Simulation summary

According to hybrid DFT (HSE06), Cl on the O site (Cl(O)) in cubic yttrium oxide (Ia-3) (charge -1, spin 1, about C1 symmetry, nucleus: Y with 6 O at 2.23 to 2.37 Å, 3.53 Å from the atom with the most spin, mean of 2 alike) (remark: hardly checked against measurements for such a metal; the orbital term is left out, and may be large; the isotropic part lacks core polarization) has a principal ⁸⁹Y hyperfine value (smallest in size) of -10.6 MHz, a principal ⁸⁹Y hyperfine value (middle in size) of -11.2 MHz and a principal ⁸⁹Y hyperfine value (largest in size) of -15.8 MHz.